compound; symmetry; system; functional; result; observed
orthorhombic SnSiO4; Cmmm; -; DFT-PBEsol; hole mass (harmonic mean over directions) 1.426 m_e; -
cubic SiSn; Pm-3m; -; optB88-vdW; volume 23.0 Å³ per atom; -
rhombohedral ReSSe; R3m; -; rVV10; bulk modulus 46 GPa; -
Cd3SeTe2; C2; +3% biaxial strain in the (001) plane; vdW-DF-cx; density of states within about 0.2 eV of the Fermi level 0.015 states/eV per atom; -
cubic Ti2MnOs; Fm-3m; P = 4.5 GPa; DFT-PBEsol; "density of states within about 0.2 eV of the Fermi level 0.667 states/eV per atom; mean Fermi velocity 4.300 10⁵ m/s; spin polarisation near the Fermi level -22.18 %; largest spin moment on one atom 0.629 μB"; -
monoclinic Ca2Mg4AsBi3; Cm; -; DFT-PBE; hole mass (harmonic mean over directions) 0.111 m_e; -
monoclinic Tl2ZnZrS4; C2/m; under biaxial strain of +1% in the (001) plane; HSE06@PBE; calculated band gap 1.71 eV; -
cubic Fe2GeS4; Fd-3m; -; DFT-PBE; calculated band gap 0.00 eV; Fe2GeS4 (Pnma): band gap 1.36 eV (direct)